First-principles data

| formula | symmetry | case | method | remark | formation energy [eV] |
|---|---|---|---|---|---|
| TiCu6Al6 | C2/m | neutral C interstitial, 26-atom supercell, elemental reference states | GGA-PBEsol | - | 1.93 |
| Mo3Pd13 | Amm2 | neutral Mo-site vacancy (next to 1 Mo and 11 Pd), 32-atom host supercell, Mo-rich regime | HSE | doubtful: it includes the strain energy of another functional's geometry | 1.48 |
| RhPd2In4 | I4/mmm | neutral In-site vacancy, 28-atom supercell, elemental reference states | r²SCAN | - | 1.22 |
| IrBiTe | P2_13 | neutral Ir-site vacancy, 48-atom supercell, elemental reference states | LDA | doubtful: it includes the strain energy of another functional's geometry | 1.90 |
| ordered La4As2.5P0.5 | I-4 | neutral As-site vacancy (site 2 of 2), 28-atom supercell, elemental reference states | AM05 | doubtful: it includes the strain energy of another functional's geometry | 3.88 |
| LaAu9Zn3 | P-1 | neutral Zn vacancy (6-fold site), 26-atom cell, from the pure elements | SOGGA | doubtful: it includes the strain energy of another functional's geometry | 1.30 |
| Mo12PtSi3 | Pmmm | neutral Mo vacancy (site 3 of 5), 32-atom cell, from the pure elements | r²SCAN | - | 2.79 |
| CoAl5 | P3m1 | neutral Al-site vacancy (site 2 of 10), 48-atom host supercell, Co-rich regime | r²SCAN | - | 1.57 |
| NbAu4Ag | P4/mmm | neutral Au vacancy (next to 8 Au and 4 Nb), 24-atom cell, from the pure elements | GGA-PBEsol | - | 1.78 |
| NbRu2Fe | P4/mmm | neutral Nb-site vacancy, 32-atom supercell, elemental reference states | GGA-PBEsol | - | 3.14 |
| In3Ga4Sb7 | P1 | neutral Sb-site vacancy (site 7 of 7), 28-atom supercell, elemental reference states | PET-OMat-S+D3(BJ) (machine-learned potential) | - | 2.27 |
| Pt2SSe3 | - | neutral Pt vacancy (next to 2 S and 4 Se) in a sheet, 24-atom cell, from the pure elements | MS2 | doubtful: it includes the strain energy of another functional's geometry | 3.53 |
| InGa3Al3Sb7 | P1 | neutral Sb vacancy (site 4 of 7), 28-atom cell, from the pure elements | r²SCAN+D3(BJ)-ATM | - | 3.29 |
| SrAu4Sb | F-43m | neutral B interstitial, 24-atom cell, from the pure elements | r²SCAN | - | 1.30 |
| WPd12Sn3 | P4/mmm | neutral W-on-Pd antisite (site 1 of 5), 32-atom supercell, elemental reference states | N12 | doubtful: it includes the strain energy of another functional's geometry | 0.66 |
| Ac3O4I | P4/mmm | neutral I-site vacancy, 32-atom supercell, elemental reference states | GGA-PBEsol | - | 3.75 |